DFT results

At the HSE level, an O vacancy with added N near the interface of amorphous HfO2 on amorphous In2O3 (5.4 Å into the amorphous HfO2 from interface 1) (remark: one site in one model; a metastable level; this method missed its lab check) shows a Fermi level above the amorphous In$_2$O$_3$ VBM at which charge states 0 and -1 have equal formation energy of 1.20 eV.